At the HSE06 ΔSCF on r2SCAN+rVV10 geometries level, a surface O atom (bonded to Si, and to Hf of the adsorbate; 0.9 Å below the adsorbate-free surface's top heavy atom; one of 3 alike) beside reacted Hf(NEtMe)4 (split into C6H16HfN2 (on O and Si) and 2 × C3H8N (on Si)) on dried a-SiO2 slab with a free OH coverage of 1.4 nm⁻² and strained Si exposed at the surface (surface concentration Γ = 0.69 nm⁻²) (remark: its lab check passed, but had no case like this; one small patch, and a learned potential made the glass; the surface is metastable, as it has a lower form; other products may be lower) shows a core-level O 1s binding energy (from the vacuum level of the adsorbate-free surface, calibrated to one measured line) of 536.29 eV and a core-level O 1s binding-energy shift (relative to the substrate's own line) of -1.87 eV.